According to PET-OMat-S (machine-learned potential), HgAs2 in Pna21 has an enthalpy of formation of 0.1 eV atom⁻¹. At the r2SCAN-L level, Ba$_2$GeSe$_4$ in P2$_1$/m, #11 shows an enthalpy of formation of -1.5 eV atom⁻¹. At the LDA level, L21 SnPd$_2$Mn shows an enthalpy of formation of -0.3 eV atom⁻¹. According to GGA-PBEsol, BAl$_2$PAs$_2$ in Immm, #71 has an enthalpy of formation of 0.2 eV atom⁻¹. According to rVV10, WTa$_2$Si$_6$ in C222, #21 (remark: doubtful: it includes the strain energy of another functional's geometry) has an enthalpy of formation of -0.2 eV atom⁻¹. According to PET-MAD-S 1.6 (machine-learned potential), CsBrF$_2$ in Pnnm, #58 has an enthalpy of formation of -2.0 eV atom⁻¹. At the RPA@r2SCAN level, Rh$_3$V in Pm-3m, #221 shows an enthalpy of formation of -0.4 eV atom⁻¹. According to SevenNet-0 (machine-learned potential), MoTi$_5$ in P-3m1, #164 has an enthalpy of formation of -0.1 eV atom⁻¹. At the GGA-PBEsol level, Ta4GeC2P in P-6m2 shows an enthalpy of formation of -0.7 eV atom⁻¹. According to r2SCAN+D3(BJ), Al$_2$MgSr in R3m, #160 has an enthalpy of formation of -0.1 eV atom⁻¹. At the LDA level, MoTaHf$_2$S$_4$Se$_4$ in C2/m, #12 (remark: not the ground state; doubtful: it includes the strain energy of another functional's geometry) shows an enthalpy of formation of -1.1 eV atom⁻¹. At the optB88-vdW level, InAsSSe3 in No. 1 shows an enthalpy of formation of -0.2 eV atom⁻¹. According to PET-OMAD-S+D3(BJ) (machine-learned potential), MgHgSi2As3P in P1 has an enthalpy of formation of -0.1 eV atom⁻¹. According to r2SCAN+D3(BJ)-ATM, GaLiSTe in I2$_1$2$_1$2$_1$, #24 has an enthalpy of formation of -1.0 eV atom⁻¹. According to rVV10, HfRuNiSi2 in I-4m2 has an enthalpy of formation of -0.6 eV atom⁻¹. At the HSE level, Cd$_4$STe$_3$ in Pmn2$_1$, #31 shows an enthalpy of formation of -0.6 eV atom⁻¹. According to LDA, Cd$_3$Mg$_2$SSe$_4$ in Imm2, #44 (remark: doubtful: it includes the strain energy of another functional's geometry) has an enthalpy of formation of -0.8 eV atom⁻¹. According to r²SCAN, AlRuMo$_2$ in Immm, #71 has an enthalpy of formation of -0.3 eV atom⁻¹. At the RPA@r2SCAN level, AlGaB$_2$P$_4$ in Cm, #8 shows an enthalpy of formation of -0.4 eV atom⁻¹. According to HSE, Cu$_2$NiPt in I4/mmm, #139 (remark: doubtful: it includes the strain energy of another functional's geometry) has an enthalpy of formation of 0.0 eV atom⁻¹. At the r2SCAN+SOC level, Al$_2$Cu$_2$MgBa in P-3m1, #164 shows an enthalpy of formation of -0.2 eV atom⁻¹. At the HSE level, Ag$_2$MgSr$_3$ in P4/mmm, #123 shows an enthalpy of formation of -0.2 eV atom⁻¹. According to GGA-PBEsol, LaNaTe$_2$ in R-3m, #166 has an enthalpy of formation of -1.4 eV atom⁻¹. At the MACE-MPA-0+D3(BJ) (machine-learned potential) level, Ta$_2$YLuO$_8$ in P2, #3 shows an enthalpy of formation of -3.5 eV atom⁻¹.